Computed values

Q: What does HISS give for interstitial H near the GeO2/Ge(001) interface (1.7 Å into the amorphous GeO2 from interface 1, bonded to 1 O at charge +1, bonded to 1 H at charge -1) (remark: one site in one model; its rebonding leaves an atom further out short of a bond; the defect moves or rebonds away from this site; its depth differs with its charge; the same calculation in HSE06 missed its lab check)?
A: The thermodynamic transition level ε(+1/-1) relative to the Ge valence band maximum is 0.67 eV.